DFT results

KCN (Cc) was studied in mTASK, where its onset of strong absorption (10 per μm) equals 8.555 eV, its reflectance at 589 nm equals 2.845 %, its refractive index at 589 nm equals 1.406, its extinction coefficient at 589 nm equals 0.000, its refractive index at 193 nm equals 1.524 and its extinction coefficient at 193 nm equals 0.000. Experiment gives KCN (cubic, Fm-3m) a refractive index of 1.41 (at 589 nm).
Within rVV10, C12H4N2Te2 (P-1) is found to have a formation energy of 0.28 eV/atom.
AgC2N3 (Cmcm) was studied in HSE06, where its mean electron effective mass equals 0.44 m_e.
the Ag-Cu compound Ag9Cu (C2/m) ([001] axis strained uniaxially by -1%) was studied in PBEsol, where its volume equals 16.1 Å³/atom.
Within LDA, C3I3N3 (R-3c) (at p = 1.5 GPa) (remark: doubtful) is found to have a hole mass (harmonic mean over directions) of 1.069 m_e.
CsRuO3 (cesium ruthenium oxide) (R-3m) was studied in PBEsol+DMFT, where its largest lasting moment of a d shell in the paramagnet equals 0.266 μB, its largest instantaneous moment of a d shell equals 1.617 μB and its mass enhancement of the quasiparticles equals 1.256.
double perovskite strontium aluminum tantalate ([110] axis strained uniaxially by -1%) was studied in r²SCAN, where its volume equals 11.8 Å³/atom.
Pb2Zn5S7 (lead zinc sulfide) (R3m) was studied in PBEsol+D3(BJ), where its volume equals 22.1 Å³/atom.
ordered In0.625Ga0.375N (C222) was studied in r²SCAN, where its onset of strong absorption (10 per μm) equals 3.235 eV, its reflectance at 589 nm equals 26.00 %, its refractive index at 589 nm equals 3.070, its extinction coefficient at 589 nm equals 0.174, its refractive index at 193 nm equals 2.169 and its extinction coefficient at 193 nm equals 2.614.
Within PBEsol, AuCuCl6 (gold copper chloride) (R-3) (remark: doubtful: the gap is so narrow that the bands may be crossed or inverted) is found to have a calculated smallest direct gap of 0.192 eV.
Within r²SCAN, Bi2SbS2 (C2/m) is found to have a volume of 29.1 Å³/atom.
Within HSE12s, the Hf-V compound HfV5 (Cmmm) is found to have a density of states within about 0.2 eV of the Fermi level of 1.208 states/eV per atom.
Within r2SCAN-L, TiGa2 (Cmmm) (-1.2% uniaxial strain along [010]) is found to have a density of states within about 0.2 eV of the Fermi level of 0.387 states/eV per atom.
CoNiCl6 (cobalt nickel chloride) (R3m) was studied in r2SCAN+rVV10 (remark: doubtful: it includes the strain energy of another functional's geometry), where its formation energy equals -0.82 eV/atom.
Zn3In2Se6 (zinc indium selenide) (R3) ([11-20] axis strained uniaxially by +1.5%) was studied in MACE-MPA-0 (machine-learned potential), where its volume equals 27.0 Å³/atom.
Within LDA, ordered Al0.5Ga0.5N (P3m1) (ordered, space group P3m1, 38% unlike pairs) is found to have a calculated band gap of 2.95 eV.
Cd4HgZnTe6 (P3m1) was studied in PBEsol, where its lowest optical phonon at the zone centre (negative if imaginary) equals 17.20 cm⁻¹.
Within vdW-DF-cx, LuAuSi (lutetium gold silicide) (P-6m2) is found to have a density of states within about 0.2 eV of the Fermi level of 0.261 states/eV per atom.
AgFe2SbTe4 (Aem2) (+1.2% (001) biaxial strain) was studied in PBEsol+DMFT, where its calculated band gap equals 0.00 eV.
Within r²SCAN, FeSnPb2O6 (iron tin lead oxide) (R3) is found to have a density of states within about 0.4 eV of the Fermi level of 0.215 states/eV per atom, a spin polarisation near the Fermi level of 98.85 % and a largest spin moment on one atom of 3.458 μB.
Rb2TeCl4Br2 (I4/mmm) was studied in PET-OMat-S+D3(BJ) (machine-learned potential), where its volume equals 31.6 Å³/atom.
KTlO (potassium thallium oxide) (C2/m) ([100] axis strained uniaxially by -0.8%) was studied in r²SCAN, where its hole mass (harmonic mean over directions) equals 1.588 m_e, its energy relative to the unstrained cell equals 0.213 meV/atom and its uniaxial stress, positive in tension equals -0.246 GPa.
calcium pyroantimonate (Ca2Sb2O7) (P21) was studied in r²SCAN (remark: doubtful), where its static dielectric constant equals 16.9.
the Pd-Co-Sn compound PdCo2Sn4 (C2/m) ((100) in-plane biaxial strain of +1.6%, no out-of-plane cell relaxation) was studied in HISS, where its density of states within about 0.2 eV of the Fermi level equals 0.345 states/eV per atom, its energy relative to the unstrained cell equals 8.238 meV/atom and its mean in-plane stress, positive in tension equals 4.472 GPa.